DFT results

When ordered PbMgS1.75Se0.25 (space group Cm) (under biaxial strain of +1% in the (100) plane, other dimensions fixed) is calculated with PBEsol, the avg. NN distance r_NN is 2.577 Å, the min. Mg–1NN distance is 2.447 Å and the maximum first-shell Mg–neighbour separation r_max is 2.657 Å.

We ran PBE on a 2D slab of Cu2MnBr6 and found that its avg. NN distance r_NN is 2.373 Å, its z_max − z_min of the atomic positions is 2.981 Å, its a is 6.716 Å and its ⟨d⟩ from the Mn site to its 6 NNs is 2.515 Å.

When Ba2PbHf3O9 (space group P4/mmm) (+1.5% biaxial strain in the (110) plane, other dimensions held) is calculated with PBE, the avg. NN distance r_NN is 2.279 Å, the min. Pb–1NN distance is 2.960 Å and the maximum first-shell Pb–neighbour separation r_max is 3.004 Å.

When Re3B (space group Cmcm) (uniaxial strain ∥ [100]: -2.4%, transverse dimensions constant) is calculated with PBE, the avg. NN distance r_NN is 2.216 Å, the min. Re–1NN distance is 2.203 Å and the maximum first-shell Re–neighbour separation r_max is 2.230 Å.

We ran rev-vdW-DF2 on ordered SnSe0.75Te0.25 (space group Pm) (cell parameters taken from Ge4Se3Te) and found that its avg. NN distance r_NN is 2.762 Å and its ⟨d⟩ from the Sn site to its 3 NNs is 2.807 Å.

We ran PBEsol on CsCl-type lithium auride (shear strain of +4.5% between the [001] and [110] directions) and found that its avg. NN distance r_NN is 2.617 Å, its min. Li–1NN distance is 2.617 Å and its maximum first-shell Li–neighbour separation r_max is 2.730 Å.

When a 2D slab of Bi3GaTe6 (cell parameters taken from Bi3SbTe6) is calculated with PBEsol, the avg. NN distance r_NN is 2.948 Å, the z_max − z_min of the atomic positions is 7.419 Å and the ⟨d⟩ from the Ga site to its 6 NNs is 2.972 Å.

We ran PBEsol on SnGeSi3 (space group R3m) (+2% biaxial strain in the (0001) plane, other dimensions held) and found that its avg. NN distance r_NN is 2.435 Å, its min. Sn–1NN distance is 2.555 Å and its maximum first-shell Sn–neighbour separation r_max is 2.661 Å.

We ran PBEsol on 24R-silicon carbide (under biaxial strain of +3% in the (0001) plane, other dimensions fixed) and found that its avg. NN distance r_NN is 1.903 Å, its min. Si–1NN distance is 1.901 Å and its maximum first-shell Si–neighbour separation r_max is 1.934 Å.

We ran PBEsol on Ca2RuSnO6 (space group I4/m) (cell parameters taken from Sr2RuSnO6) and found that its avg. NN distance r_NN is 2.104 Å and its ⟨d⟩ from the Ca site to its 8 NNs is 2.631 Å.

When Sn2GeSi5 (space group Pm) (+4.5% biaxial strain in the (100) plane, other dimensions held) is calculated with r2SCAN, the avg. NN distance r_NN is 2.491 Å, the min. Si–1NN distance is 2.410 Å and the maximum first-shell Si–neighbour separation r_max is 2.661 Å.

We ran LDA on Zr2Ni2GeSi (space group Pmn21) (on the lattice of Ti2Ni2GeSi) and found that its avg. NN distance r_NN is 2.363 Å and its mean radius of the first coordination shell around the zirconium site is 2.778 Å.

When magnesium chromate (MgCrO4) (space group Cmcm) (uniaxial strain ∥ [001]: +2%, transverse dimensions constant) is calculated with PBEsol, the avg. NN distance r_NN is 1.713 Å, the min. Mg–1NN distance is 2.063 Å and the maximum first-shell Mg–neighbour separation r_max is 2.122 Å.

We ran PBEsol on Sr2HgGa2O6 (space group R-3m) (on the lattice of Ba2HgGa2O6) and found that its avg. NN distance r_NN is 1.963 Å and its ⟨d⟩ from the Sr site to its 3 NNs is 2.474 Å.

When ordered Zr0.5Ti0.5Si2 (space group F222) (uniaxial strain ∥ [100]: +2.4%, transverse dimensions constant) is calculated with PBE, the avg. NN distance r_NN is 2.620 Å, the min. Ti–1NN distance is 2.654 Å and the maximum first-shell Ti–neighbour separation r_max is 3.313 Å.

We ran r2SCAN on Sr2TiPbO6 (space group Amm2) (cell parameters taken from Ba2TiPbO6) and found that its avg. NN distance r_NN is 2.083 Å and its ⟨d⟩ from the Sr site to its 11 NNs is 2.936 Å.